Crystal	Symmetry	Functional	Remark	Result
La5Rh2Ge5	C2/m	r2SCAN meta-GGA	-	interband imaginary permittivity ε″ at 3 eV 14; interband imaginary permittivity ε″ at 5 eV 8.3
Bi3Mg2Ni3V	#9	r2SCAN meta-GGA	-	magnitude of ms(V) with SOC 1.61 Bohr magnetons
Bi2SnTi6	#189	r2SCAN meta-GGA	-	resistivity–mean free path product along the worst axis 64.8 ×10⁻¹⁶ Ω m²
Bi2Cs3NdTe6	#12	r2SCAN+rVV10	-	first-neighbor distance r(Bi–Te) 3.16 Å; first-neighbor distance r(Nd–Te) 3.19 Å; first-neighbor distance r(Cs–Te) 3.78 Å
CrON	C2/m	r2SCAN meta-GGA	-	volume 8 Å³ per atom
Ca3Na2PaSe6	#12	r2SCAN+rVV10 shifted to the HSE06 gap	-	refractive index n along [010] at λ = 589 nm 2.29; refractive index at 589 nm nearly normal to the bc plane 2.30; n (λ = 589 nm, E at 8° to c) 2.34
Ag2Cs2S4U	#12	r2SCAN+rVV10	-	volume 27 Å³ per atom
V9O22	P21	r2SCAN+U shifted to the HSE06 gap	-	theoretical optical absorption onset relative to Eg 0.02 eV; direct absorption onset at α = 10 μm⁻¹ 2.68 eV; α at 589 nm (direct transitions only) 2.2 per μm; ideal solar cell efficiency η (thickness L = 0.5 μm, direct absorption) 20.1 %
GdLi4O6Sb	#5	r2SCAN meta-GGA	-	hole effective mass at 9° from [10−1] 1.9 m₀; hole effective mass along the b axis 6.6 m₀; hole effective mass at 7° from [101] 10 m₀
Ag15In2La2	#166	r2SCAN meta-GGA	-	formation energy from the elements -0.1 eV atom⁻¹
Rb3PO4	Pnma	r2SCAN + spin-orbit coupling	-	hole-band spin splitting 0.00 meV; valence-band linear Rashba/Dresselhaus spin-splitting coefficient 0.00 eV Å; CB spin splitting 0.00 meV; linear spin-splitting coefficient of the conduction band 0.00 eV Å
ordered ZrPdCuIn0.5Al0.5	#115	r2SCAN meta-GGA	-	color coordinate L* 70; redness (a*) 4; yellowness (b*) 2; CIELAB chroma 5
Pd6Ag5Bi	Cmmm	r2SCAN meta-GGA	-	bismuth electric field gradient (Vzz) -19.7 ×10²¹ V/m²; EFG asymmetry parameter η at the Bi site 0.03; Bi quadrupolar coupling magnitude 201 MHz; highest zero-field quadrupole resonance frequency of the Bi nuclei 33.5 MHz
Sc3IrPd2Sn3	P-62m	r2SCAN meta-GGA	-	5s-projected electron count per Sn site in the occupied bands 1.4; occupied Sn 5s band centre relative to EF -8.02 eV; 5p-projected electron count per Sn site in the occupied bands 3.0; occupied Sn 5p band centre relative to EF -3.16 eV
BaCu5Ga2	Immm	r2SCAN meta-GGA	-	unscreened free-carrier plasma energy ħω_p 5.10 eV; unscreened plasma energy (minimum over polarisation directions) 3.97 eV; first (lowest) plasmon energy 11.62 eV; localized surface plasmon resonance quality factor −ε1/ε2 at 633 nm 1.6; absorptance averaged over the solar spectrum in the opaque limit 28 %; fraction of daylight transmitted by a 10-nm-thick film 38 %
IrMn4Ti5	#123	r2SCAN meta-GGA	-	resistivity–mean free path product along the worst axis 57.8 ×10⁻¹⁶ Ω m²
Mg2CdPuO6	R3	r2SCAN+U	-	magnitude of ms(Pu) with SOC 2.03 Bohr magnetons; net spin moment with SOC 1.93 μB per formula unit
CrGa3Pt12	#123	r2SCAN meta-GGA	-	first-neighbor distance r(Pt–Ga) 2.74 Å; first-neighbor distance r(Cr–Pt) 2.75 Å; dNN(Pt–Pt) 2.75 Å
Ba3Cr2S6	#167	r2SCAN + spin-orbit coupling	-	magneto-crystalline anisotropy energy density K_MCA -0.16 MJ/m³; MAE -0.13 meV per magnetic atom
AgMgPtZn	#216	r2SCAN meta-GGA	metallic, and in good metals electrons carry most of the heat	electron thermal conductivity ke at 300 K (WF law) 110 W/(m·K); K/G 3.87; compressional wave velocity 3.97 km s⁻¹; shear wave velocity 1.74 km s⁻¹; Debye velocity 1.97 km s⁻¹; TD 234 K; κ_min 0.67 W/(m·K)
Br3Cl3K8O	#166	HSE06 hybrid DFT	-	theoretical direct band gap 3.08 eV; theoretical Eg (with SOC) 3.08 eV
MnNiO6Te	#102	r2SCAN+U	-	3d-projected electron count per Ni site in the occupied bands 8.1; occupied Ni 3d band center relative to the valence band maximum -2.49 eV; 3d-projected electron count per Mn site in the occupied bands 4.8; occupied Mn 3d band center relative to the valence band maximum -4.41 eV; 5s-projected electron count per Te site in the occupied bands 0.7; occupied Te 5s band center relative to the valence band maximum -10.36 eV
Ir2RhTi3	#123	r2SCAN meta-GGA	-	Bader partial charge averaged over Ti sites 1.50 e; Bader partial charge averaged over Rh sites -1.38 e; Bader partial charge averaged over Ir sites -1.57 e
Br9Cs3GaPu2	#164	r2SCAN+rVV10	-	volume 40 Å³ per atom
Bi2Na3Se6V	#12	r2SCAN+rVV10	-	V quadrupolar coupling magnitude 9.02 MHz; highest zero-field quadrupole resonance frequency of the V nuclei 1.93 MHz
ordered CoTeBr0.5Cl0.5	#25	r2SCAN+rVV10	-	Bader partial charge averaged over Co sites 0.44 e; Bader partial charge averaged over Te sites 0.04 e; Bader partial charge averaged over Br sites -0.42 e; Bader partial charge averaged over Cl sites -0.55 e
MgNi4Bi	F-43m	r2SCAN meta-GGA	-	Fermi-level density of states 0.86 per eV per atom
La2O(CN2)2	C2/c	HSE06 hybrid DFT	-	theoretical E_gap 4.5 eV
C10H10Br6N2O2U	#2	r2SCAN+rVV10	-	4p-projected electron count per Br site in the occupied bands 5.3; occupied Br 4p band center relative to the valence band maximum -0.96 eV
As2Li2O8Th	#14	r2SCAN meta-GGA	-	thorium electric field gradient (Vzz) 22.3 ×10²¹ V/m²; EFG asymmetry parameter η at the Th site 0.43; Th quadrupolar coupling magnitude 1674 MHz; highest zero-field quadrupole resonance frequency of the Th nuclei 486 MHz
Al6GaMg	#38	r2SCAN meta-GGA	-	Fermi-level density of states 0.33 per eV per atom
Sr2Au3ZnIn4	P-4m2	r2SCAN meta-GGA	-	strontium electric field gradient (Vzz) 2.31 ×10²¹ V/m²; EFG asymmetry parameter η at the Sr site 0.13; Sr quadrupolar coupling magnitude 17.1 MHz; highest zero-field quadrupole resonance frequency of the Sr nuclei 2.84 MHz; zinc electric field gradient (Vzz) -2.13 ×10²¹ V/m²; EFG asymmetry parameter η at the Zn site 0.00